vacancy-ordered double perovskite rubidium hexachloroplatinate(IV) by DFT (r2SCAN) => lattice contribution to the thermal conductivity at 300 K, maximized over direction (Boltzmann equation, r2SCAN functional) 0.56 W m-1 K-1, r2SCAN lattice thermal conductivity for 50 nm grains normalized to the bulk value at 300 K 85.5 %
La6 Mo1 O12 (R-3, rhombohedral) by DFT (r2SCAN) => lattice contribution to the thermal conductivity at 300 K, maximized over direction (Boltzmann equation, r2SCAN functional) 3.42 W m-1 K-1
palmierite-type barium orthovanadate by r²SCAN+rVV10 => lattice contribution to the thermal conductivity at 300 K, maximized over direction (Boltzmann equation, r2SCAN functional) 1.23 W m-1 K-1
Mg1 Te5 Zn4 (I-4, tetragonal), temperature: 300 by r²SCAN+rVV10 => lattice contribution to the thermal conductivity at 300 K, maximized over direction (Boltzmann equation, r2SCAN functional) 14.78 W m-1 K-1, r2SCAN-BTE orientationally averaged lattice thermal conductivity at 300 K in the isotopically pure limit 15.01 W m-1 K-1, four-phonon scattering fraction for heat-carrying modes at 300 K from the Boltzmann transport equation with r2SCAN 20.2 %, phonon mean free path at which the normalized cumulative κ$_{L}$ reaches 0.5 (BTE with r2SCAN, T = 300 K) 481.8 nm, lattice thermal conductivity κ$_{a}$ at 300 K from r2SCAN BTE calculations 14.78 W m-1 K-1, lattice thermal cond. κ$_{latt}$ ∥ b (T = 300 K, r2SCAN, Boltzmann eq.) 14.78 W m-1 K-1
Ag2 Mg1 Se4 Si1 (I-4, tetragonal), temperature: 300 by DFT (r2SCAN) => lattice contribution to the thermal conductivity at 300 K, maximized over direction (Boltzmann equation, r2SCAN functional) 0.54 W m-1 K-1, r2SCAN-BTE orientationally averaged lattice thermal conductivity at 300 K in the isotopically pure limit 0.52 W m-1 K-1, four-phonon scattering fraction for heat-carrying modes at 300 K from the Boltzmann transport equation with r2SCAN 35.0 %, phonon mean free path at which the normalized cumulative κ$_{L}$ reaches 0.5 (BTE with r2SCAN, T = 300 K) 4.9 nm, lattice thermal conductivity κ$_{a}$ at 300 K from r2SCAN BTE calculations 0.54 W m-1 K-1, lattice thermal cond. κ$_{latt}$ ∥ b (T = 300 K, r2SCAN, Boltzmann eq.) 0.54 W m-1 K-1
KAlTe2 (I4/mcm) by r²SCAN+rVV10 => lattice contribution to the thermal conductivity at 300 K, maximized over direction (Boltzmann equation, r2SCAN functional) 4.77 W m-1 K-1
Al1 K1 Sb4 (Pnma, orthorhombic) by DFT (r2SCAN) => lattice contribution to the thermal conductivity at 300 K, maximized over direction (Boltzmann equation, r2SCAN functional) 2.91 W m-1 K-1
ilmenite-type LiAsO3 (R-3) by r²SCAN+rVV10 => lattice contribution to the thermal conductivity at 300 K, maximized over direction (Boltzmann equation, r2SCAN functional) 29.26 W m-1 K-1
YMoN2 (P-1), temperature: 300 by DFT (r2SCAN) => lattice contribution to the thermal conductivity at 300 K, maximized over direction (Boltzmann equation, r2SCAN functional) 18.99 W m-1 K-1, r2SCAN-BTE orientationally averaged lattice thermal conductivity at 300 K in the isotopically pure limit 17.47 W m-1 K-1, four-phonon scattering fraction for heat-carrying modes at 300 K from the Boltzmann transport equation with r2SCAN 3.0 %, phonon mean free path at which the normalized cumulative κ$_{L}$ reaches 0.5 (BTE with r2SCAN, T = 300 K) 70.8 nm, lattice thermal conductivity κ$_{a}$ at 300 K from r2SCAN BTE calculations 18.82 W m-1 K-1, lattice thermal cond. κ$_{latt}$ ∥ b (T = 300 K, r2SCAN, Boltzmann eq.) 16.14 W m-1 K-1
strontium zirconium selenide (SrZrSe$_{3}$) (Pnma, orthorhombic) by r²SCAN+rVV10 => lattice contribution to the thermal conductivity at 300 K, maximized over direction (Boltzmann equation, r2SCAN functional) 2.99 W m-1 K-1
Al1 Cd1 S1 Sb1 (Pmn2$_{1}$, orthorhombic), temperature: 300 by r²SCAN+rVV10 => lattice contribution to the thermal conductivity at 300 K, maximized over direction (Boltzmann equation, r2SCAN functional) 9.64 W m-1 K-1, r2SCAN-BTE orientationally averaged lattice thermal conductivity at 300 K in the isotopically pure limit 8.24 W m-1 K-1, four-phonon scattering fraction for heat-carrying modes at 300 K from the Boltzmann transport equation with r2SCAN 15.7 %, phonon mean free path at which the normalized cumulative κ$_{L}$ reaches 0.5 (BTE with r2SCAN, T = 300 K) 251.2 nm, lattice thermal conductivity κ$_{a}$ at 300 K from r2SCAN BTE calculations 9.64 W m-1 K-1, lattice thermal cond. κ$_{latt}$ ∥ b (T = 300 K, r2SCAN, Boltzmann eq.) 6.48 W m-1 K-1
Cd2 Se3 Zn1 (Imm2, orthorhombic) by r²SCAN+rVV10 => lattice contribution to the thermal conductivity at 300 K, maximized over direction (Boltzmann equation, r2SCAN functional) 5.55 W m-1 K-1
chalcopyrite BeSiAs$_{2}$ by DFT (r2SCAN) => lattice contribution to the thermal conductivity at 300 K, maximized over direction (Boltzmann equation, r2SCAN functional) 124.28 W m-1 K-1
Ba3 Hf2 O7 (I4/mmm, tetragonal) by DFT (r2SCAN) => lattice contribution to the thermal conductivity at 300 K, maximized over direction (Boltzmann equation, r2SCAN functional) 5.12 W m-1 K-1
chalcopyrite ZGP (I-42d, tetragonal) by DFT (r2SCAN) => lattice contribution to the thermal conductivity at 300 K, maximized over direction (Boltzmann equation, r2SCAN functional) 41.68 W m-1 K-1, κ$_{L}$(isotopically pure)/κ$_{L}$(natural) − 1 (r2SCAN, 300 K) 8.7 %
Mg3Al2Se6 (R3) by r²SCAN+rVV10 => lattice contribution to the thermal conductivity at 300 K, maximized over direction (Boltzmann equation, r2SCAN functional) 4.66 W m-1 K-1
N2 S1 Th2 (P-3m1, trigonal) by r²SCAN+rVV10 => lattice contribution to the thermal conductivity at 300 K, maximized over direction (Boltzmann equation, r2SCAN functional) 23.32 W m-1 K-1
calcia (CaO) by DFT (r2SCAN) => lattice contribution to the thermal conductivity at 300 K, maximized over direction (Boltzmann equation, r2SCAN functional) 28.21 W m-1 K-1
Ca3 Ge2 P4 (P2$_{1}$/c, monoclinic) by DFT (r2SCAN) => lattice contribution to the thermal conductivity at 300 K, maximized over direction (Boltzmann equation, r2SCAN functional) 5.54 W m-1 K-1
Ga1 Pr1 Te2 (P2$_{1}$/m, monoclinic) by r²SCAN+rVV10 => lattice contribution to the thermal conductivity at 300 K, maximized over direction (Boltzmann equation, r2SCAN functional) 1.22 W m-1 K-1
27R-carborundum by DFT (r2SCAN) => lattice contribution to the thermal conductivity at 300 K, maximized over direction (Boltzmann equation, r2SCAN functional) 398.86 W m-1 K-1, κ$_{L}$(isotopically pure)/κ$_{L}$(natural) − 1 (r2SCAN, 300 K) 12.8 %
monoclinic bismuth scandium oxide by DFT (r2SCAN) => lattice contribution to the thermal conductivity at 300 K, maximized over direction (Boltzmann equation, r2SCAN functional) 2.90 W m-1 K-1
CuMg2InSe4 (Cm) by r²SCAN+rVV10 => lattice contribution to the thermal conductivity at 300 K, maximized over direction (Boltzmann equation, r2SCAN functional) 4.60 W m-1 K-1
As4 Cd1 Ga4 S1 (R3m, rhombohedral) by DFT (r2SCAN) => lattice contribution to the thermal conductivity at 300 K, maximized over direction (Boltzmann equation, r2SCAN functional) 19.36 W m-1 K-1
O10 Sn4 Ti1 (P-42$_{1}$m, tetragonal), temperature: 300 by DFT (r2SCAN) => lattice contribution to the thermal conductivity at 300 K, maximized over direction (Boltzmann equation, r2SCAN functional) 6.89 W m-1 K-1, r2SCAN-BTE orientationally averaged lattice thermal conductivity at 300 K in the isotopically pure limit 6.28 W m-1 K-1, four-phonon scattering fraction for heat-carrying modes at 300 K from the Boltzmann transport equation with r2SCAN 15.3 %, phonon mean free path at which the normalized cumulative κ$_{L}$ reaches 0.5 (BTE with r2SCAN, T = 300 K) 16.5 nm, lattice thermal conductivity κ$_{a}$ at 300 K from r2SCAN BTE calculations 6.89 W m-1 K-1, lattice thermal cond. κ$_{latt}$ ∥ b (T = 300 K, r2SCAN, Boltzmann eq.) 6.89 W m-1 K-1
YGa3N4 (Cm) by DFT (r2SCAN) => lattice contribution to the thermal conductivity at 300 K, maximized over direction (Boltzmann equation, r2SCAN functional) 35.34 W m-1 K-1
Ag1 As1 Ga2 Se2 (I-4m2, tetragonal) by r²SCAN+rVV10 => lattice contribution to the thermal conductivity at 300 K, maximized over direction (Boltzmann equation, r2SCAN functional) 2.19 W m-1 K-1
Cu3 K3 P2 (R-3m, rhombohedral) by DFT (r2SCAN) => lattice contribution to the thermal conductivity at 300 K, maximized over direction (Boltzmann equation, r2SCAN functional) 1.25 W m-1 K-1
ScVO2(SeO3)2 (P21/c) by DFT (r2SCAN) => lattice contribution to the thermal conductivity at 300 K, maximized over direction (Boltzmann equation, r2SCAN functional) 1.82 W m-1 K-1
HgZn3Te4 (Pmn21) by r²SCAN+rVV10 => lattice contribution to the thermal conductivity at 300 K, maximized over direction (Boltzmann equation, r2SCAN functional) 2.89 W m-1 K-1
TiSi2O6 (P42/mnm) by DFT (r2SCAN) => lattice contribution to the thermal conductivity at 300 K, maximized over direction (Boltzmann equation, r2SCAN functional) 16.82 W m-1 K-1
CdSbP (C2) by r²SCAN+rVV10 => lattice contribution to the thermal conductivity at 300 K, maximized over direction (Boltzmann equation, r2SCAN functional) 3.30 W m-1 K-1, lattice thermal conductivity relative to bulk for a grain size of 50 nm at 300 K (dispersion-corrected r2SCAN) 50 %